{"compound": "(1 1 0) GaAl3Sb4 surface", "space_group": "P-43m, no. 215", "method": "r²SCAN+rVV10", "surface formation energy [J m-2]": 0.75}
{"compound": "MgZnGa", "space_group": "C2/m, no. 12", "method": "DFT-r2SCAN", "magnetic moment [μB/atom]": 0.00}
{"compound": "FeIr", "space_group": "Pm-3m", "method": "DFT-r2SCAN", "formation energy per atom [eV/atom]": -0.20}
{"compound": "Sc5Ge4", "space_group": "Cmce, no. 64", "method": "DFT-r2SCAN", "magnetic moment [μB/atom]": 0.00}
{"compound": "(1 0 0) Cu3TaTe4 surface", "space_group": "I-42m, no. 121", "method": "r²SCAN+rVV10", "remark": "may be polar", "surface formation energy [J m-2]": 0.45}
{"compound": "In2O2(TeO3)", "space_group": "P21/c", "system": "(21-1) surface", "method": "DFT-r2SCAN", "surface formation energy [J m-2]": 0.73}
{"compound": "K2MgSnTe4", "space_group": "I-42m, no. 121", "method": "DFT-HSE06", "magnetic moment [μB/atom]": 0.00}
{"compound": "Tl2Pb2Se3", "space_group": "C2/m, no. 12", "method": "r²SCAN+rVV10", "computed min. direct gap [eV]": 1.05}
{"compound": "YZr3Ir2", "space_group": "Fd-3m, no. 227", "method": "DFT-r2SCAN", "bulk modulus [GPa]": 111}
{"compound": "CdAu2SiO4", "space_group": "I-4", "method": "DFT-HSE06", "formation energy per atom [eV/atom]": -0.99}
{"compound": "Tm2(CN2)3", "space_group": "R-3c, no. 167", "method": "r²SCAN+rVV10", "remark": "4f moments left out", "magnetic moment [μB/atom]": 0.00}
{"compound": "(20-21) CoSn surface", "space_group": "P6/mmm, no. 191", "method": "DFT-r2SCAN", "work function Φ [eV]": 4.41}
{"compound": "ScInS3", "space_group": "I41/amd, no. 141", "method": "G0W0 from r²SCAN", "computed difference between the direct and fundamental G0W0 band gaps without excitonic effects [eV]": 0.03}
{"compound": "ThZn3Ga", "space_group": "I4mm, no. 107", "method": "DFT-r2SCAN", "elongation of the Wulff polyhedron": 1, "flatness of the equilibrium crystal shape": 1.05, "weighted surface energy of the Wulff shape [J m-2]": 1.395, "E_f of a 5 nm nanoparticle [eV/atom]": -0.242, "degree of sphericity of the equilibrium crystal habit": 0.95}
{"compound": "(20-21) LaPd2Al3 surface", "space_group": "P6/mmm, no. 191", "method": "DFT-r2SCAN", "surface formation energy [J m-2]": 1.44}
{"compound": "PbSe2", "space_group": "I4/mcm, no. 140", "method": "DFT-r2SCAN", "elongation of the Wulff polyhedron": 1, "flatness of the equilibrium crystal shape": 1.25, "fraction of the Wulff shape covered by the predominant {hkl} family [%]": 70, "weighted surface energy of the Wulff shape [J m-2]": 0.25, "E_f of a 5 nm nanoparticle [eV/atom]": -0.352, "degree of sphericity of the equilibrium crystal habit": 0.91}